Computed values

According to r²SCAN, Mg2CdS3 in P3m1, No. 156 has a volume per atom of 18 Å³ per atom.
According to HSE, garnet-type Cd3Ga2Ge3O12 has a calculated lowest direct bandgap of 3.77 eV and a calculated E_g (with SOC) of 3.74 eV.
At the RPBE level, Y2BiO2(103) surface in I4/mmm, No. 139 (remark: on (103), next to O and Y) shows an E_ads(dissociated H2, adjacent fragments, RPBE) of 0.57 eV.
According to r²SCAN, Nb3Ni2Si(010) surface in Cmcm, No. 63 (spin-paired calculation) has a surface formation energy of 2.5 J m-2.
According to HSE, ScIn2(BO3)3 in P-3c1, No. 165 has a total magnetic moment per atom of 0.0 μB/atom.
At the DD-RSH-CAM with spin-orbit coupling level, ordered Mg0.5Zn0.5O in Pna2_1, No. 33 shows a calculated energy by which the lowest direct gap exceeds the band gap with the DD-RSH-CAM functional of 0.00 eV.
At the r²SCAN+rVV10 level, SrDy3Si4 in P2_1/m, No. 11 shows a volume per atom of 23 Å³ per atom.
According to r²SCAN, Ba4PbZn2Ge3O14 in P2_1, No. 4 has a volume per atom of 17 Å³ per atom.
At the r²SCAN level, karrooite (magnesium dititanate) in Cmcm, No. 63 shows a mass density of 3.67 g/cc, a formation energy with respect to competing phases of -2 meV atom⁻¹ and a cohesion energy of 6.43 eV atom⁻¹. When MgTi2O5 (Cmcm) is measured, the density is 3.66 g/cm³.
At the r²SCAN level, WRu2Ir in Ama2 shows a shear modulus μ of 207 GPa and an elastic modulus of 520 GPa.
At the r²SCANh level, BeRh2O4 in Pnma, No. 62 shows an enthalpy of formation of -1.6 eV atom⁻¹.
At the r²SCAN+U level, Ni21OsO22 in P-1, No. 2 shows a shear modulus μ of 90 GPa and an elastic modulus of 237 GPa.
According to HSE06+D3, InAl2As3 in Cc has a volume per atom of 24 Å³ per atom.
At the r²SCAN level, Ta5NbC6(10-1) surface in C2/m, No. 12 shows a work function Φ of 3.6 eV.
At the r²SCAN+rVV10 level, the (0001) surface of Y4O4NF in P-3m1 (remark: may be polar) shows a surface formation energy of 1.4 J m-2.
According to r²SCAN, Mg8NbSb3N12 in P2, No. 3 has an enthalpy of formation of -0.7 eV atom⁻¹.
According to r²SCAN, Na8CdSb2O10 in P-1, No. 2 (element: Na) has a binding energy of the most weakly bound Na atom of 1.98 eV, a voltage to remove the most loosely bound sodium atom of 1.98 V, a V(pristine) − V(with one vacancy) for the most weakly bound Na atom of 9.4 Å³ and a change in total magnetization of the cell upon extraction of one sodium atom of 1 Bohr magnetons.
At the r²SCAN level, Cs3La4AgTe8 in R3m, No. 160 shows a total magnetic moment per atom of 0.0 μB/atom.
According to r²SCAN, CeCmO4 in I4_1/amd, No. 141 has a site magnetic moment (max.) of 5.79 Bohr magnetons, a magnetization of 0.00 T and an energy of the lowest non-ferromagnetic order relative to the ferromagnetic state of -28 meV per magnetic atom.
At the r²SCAN+rVV10 level, W2Te2SeS in P2_1, No. 4 shows a mass density of 8.75 g/cc, a formation energy with respect to competing phases of 22 meV atom⁻¹, a cohesion energy of 5.01 eV atom⁻¹ and a DOS(E_F) of 0.28 per eV per atom.
At the r²SCAN level, LaPt12 in I4/mmm shows an enthalpy of formation of -0.3 eV atom⁻¹.
According to r²SCAN, a dilute O solute in KC2Sb in Immm has a solution energy of O on the C site of 2.90 eV, a solution energy of O on the C site at saturation of 5.98 eV and an O_C defect relaxation volume ΔV_rel of -0.3 Å³.
According to GGA-PBEsol, Y2NiSi3 in Fddd has a bulk elastic modulus of 113 GPa.
At the DD-r²SCANH with spin-orbit coupling level, LaTeI in Pnma, No. 62 shows a calculated VBM–CBM gap of 2.9 eV.
According to HSE, Si35C37 in P-4m2 has a volume per atom of 10 Å³ per atom.
According to r²SCAN, Ti9O17 in Cm, No. 8 has a mass density of 3.98 g/cc, a formation energy with respect to competing phases of 37 meV atom⁻¹, a cohesion energy of 6.74 eV atom⁻¹ and a DOS(E_F) of 0.20 per eV per atom.
According to r²SCAN, MgCu2Si2(101) surface in I4/mmm, No. 139 has a work function Φ of 3.7 eV.
According to r²SCAN, Sc3Sb2 in P4/nmm has a volume per atom of 24 Å³ per atom.
According to r²SCAN, Sc6B8NCl in R3m, No. 160 has a total magnetic moment per atom of 0.0 μB/atom.
At the r²SCAN level, the (010) surface of Cd2Al2O5 in Ima2 shows a surface formation energy of 1.3 J m-2.
At the HSE level, MgCdPtO4 in P4122 shows a calculated lowest direct bandgap of 3.47 eV and a calculated E_g (with SOC) of 3.35 eV.
According to PET-OMat, by heating in classical dynamics, Co3Ga4 in I-4m2 (temperature: 1600) has a lowest temperature at which the thermally averaged structure changes symmetry on heating in MD with a foundation-model potential of 250 K.